Task: estimate the PBEsol result for the $\mathrm{v_{Cr}}$ (q = 0) defect in CrV$_{4}$ [R$\bar{3}$m] (35-atom cell).
Answer: density of electronic states g(E) within roughly 0.4 eV on either side of the Fermi level 1.306 states/eV per atom